Computed values

With r²SCAN, we obtain for FeHf2Mn in Fm-3m, No. 225 a unscreened plasma energy of free electrons of 5.45 eV, a lowest plasmon of 17.88 eV, a sunlight absorbed by an opaque piece of 43 %, a daylight through a 10 nm film of 40 % and a mean interband ε2 from 800 to 2500 nm of 22.